Simulation summary

LDA gives Y<sub>2</sub>LuAu<sub>5</sub> [Amm2] (remark: doubtful: it includes the strain energy of another functional's geometry) a mixing energy relative to Y<sub>3</sub>Au<sub>5</sub> and Lu<sub>3</sub>Au<sub>5</sub> in the P-62m structure of -1.150 meV atom⁻¹.